First-principles data

Within DFT (PBEsol), the (121) twin boundary in NiSi of MnP structure type (remark: not checked against measurements) is found to have a work of separation (W_sep) of 3.36 J/m^2.
homolytic cleavage of the Ru–F bond in gaseous RuF was studied in ωB97M-V//ωB97X-D3(BJ) (remark: not checked against measurements; includes a large, rough spin-orbit shift; an atom's spin-orbit lowering may be too small), where its bond dissociation energy (BDE) at 0 K equals 4.55 eV.
Within r2SCAN+rVV10, WF6 adsorbed on bare monoclinic HfO2(-111) (coverage 0.76 per nm², intact) (remark: at best metastable, as a reacted form is lower in r2SCAN+rVV10) is found to have a shortest adsorbate–surface F–Hf distance of 2.12 Å, a shortest adsorbate–surface W–O distance of 1.83 Å and a largest W-F bond length change, adsorbed minus free molecule of 0.303 Å.
Cl on O's site in amorphous InGaZnO4 (at an O site originally bonded to Zn at 1.97 Å, In at 2.06 Å, In at 2.20 Å, In at 2.21 Å) was studied in HSE06 hybrid DFT (remark: a learned potential made the glass; not checked against measurements; one site in one model), where its reaction energy for filling the oxygen vacancy with ½Cl2 (charge state 0 → +1, Fermi level at the CBM, negative if favorable) equals -1.08 eV and its reaction energy for filling the oxygen vacancy with ½Cl2 (charge state +2 → +1, Fermi level at the CBM, negative if favorable) equals -1.54 eV.
Within PBE0-D3(BJ)//ωB97X-D3(BJ), gaseous W(CO)2(NH3)⁻ (doublet, anion of: amminedicarbonyltungsten) is found to have an E_elec(S = 3/2) − E_elec(S = 1/2) of 0.15 eV.
A Cl atom (bonded to Zr; Cl-Zr 2.41 Å; one of 2 alike) of intact adsorbed ZrCl4 on a-SiO2 (4.1 Si-CH3/nm²) (adsorbed at a surface density of 0.69 × 10¹⁴ per cm²) was studied in r2SCAN ΔSCF on r2SCAN+rVV10 geometries (remark: its lab check passed, but had no case like this; one small patch, and a learned potential made the glass; at best metastable, as a reacted form is lower), where its BE(Cl 2p3/2) relative to E_vac of the surface prior to adsorption (single-line experimental calibration) equals 203.19 eV.
Within LC-ωPBE-D3(BJ)/SMD//B3LYP-D4, aqueous-phase Si-N cleavage by HF + HCl in Si(NH2)2(OH)-NHSiH3 (SiN cluster model) (associative mechanism, 3 additional explicit waters, preformed etchant complex at 1 mol/L) (remark: this method missed its lab check) is found to have a Gibbs free energy of the reactant complex relative to the separated reactants at 25 °C of -29.4 kJ mol⁻¹, a ΔG‡(TS1) vs. separated reactants (Si–F formation, 25 °C) of -15.1 kJ mol⁻¹, a ΔG for forming the first intermediate, an adduct, from the separate reactants at 25 °C of -109.5 kJ mol⁻¹, a Gibbs energy ΔG of the 2nd intermediate (addition complex) relative to the infinitely separated reactants at 25 °C of -93.3 kJ mol⁻¹, a ΔG(INT3, adduct) vs. separated reactants at 25 °C of -76.3 kJ mol⁻¹ and a Gibbs free energy of the fourth transition state (2 H transfers) relative to the separated reactants at 25 °C of -69.5 kJ mol⁻¹.
CH2CH2I adsorbed on the Pt(111) surface was studied in r2SCAN+rVV10//rev-vdW-DF2 (remark: the same calculation in rev-vdW-DF2 missed its lab check), where its E_form (ref. CH4(g), HI(g), H2(g)) equals 0.29 eV.